First-principles data

When LaMnC (No. 129) is calculated with DFT (r2SCAN), the mean spins with what they induce (Mn) is 1.72 μB.
We ran DFT (r2SCAN) on V3Mo3Al2 (No. 155) and found that its mean spins with what they induce (V) is 0.37 μB.
We ran DFT (r2SCAN) on V4MoMn (No. 164) and found that its mean spins with what they induce (Mn) is 2.15 μB.
When MnAlF5 (No. 71) is calculated with r2SCAN+U, the mean spins with what they induce (Mn) is 5 μB.
We ran r2SCAN+U+rVV10 on Cs3AgMn2Br8 (No. 164) and found that its mean spins with what they induce (Mn) is 5 μB.
We ran r2SCAN+U on FeF4 (No. 19) and found that its mean spins with what they induce (Fe) is 4 μB.
When LiTlTcF6 (No. 163) is calculated with DFT (r2SCAN), the mean spins with what they induce (Tc) is 3 μB.
We ran DFT (r2SCAN) on Ca2CuRuO6 (No. 14) and found that its mean spins with what they induce (Cu) is 1.47 μB and its mean spins with what they induce (Ru) is 2.45 μB.
When Ca2NbMoO6 (No. 12) is calculated with DFT (r2SCAN), the mean spins with what they induce (Mo) is 2.87 μB.
When RbTcHCl6 (P1) is calculated with r2SCAN+rVV10, the mean spins with what they induce (Tc) is 3 μB.
When WOCl3 (No. 136) is calculated with r2SCAN+U+rVV10, the mean spins with what they induce (W) is 1 μB.
When GdHBr2 (P63/mmc) is calculated with r2SCAN+rVV10, the mean spins with what they induce (Gd) is 7 μB.
We ran DFT (r2SCAN) on Sr2CoRhO5 (No. 36) and found that its mean spins with what they induce (Co) is 3.83 μB.
When RbSr2CoO4 (Cmcm) is calculated with r2SCAN+U, the mean spins with what they induce (Co) is 4 μB.
We ran r2SCAN+U on Zn2CrWO6 (No. 14) and found that its mean spins with what they induce (Cr) is 3 μB and its mean spins with what they induce (W) is 1 μB.
We ran DFT (r2SCAN) on ScZrSi (P-62m) (remark: With all its spins parallel, the crystal lies 15 meV per spin above this order in r2SCAN, which is far more than in the model. So its spins don't follow the model, and none of these values can be relied on) and found that its mean spins with what they induce (Zr) is 1.8 μB.